Ag2CdO4 [I41/a] was studied in DFT-r2SCAN, where its electron effective mass m* equals 2.45 m_e.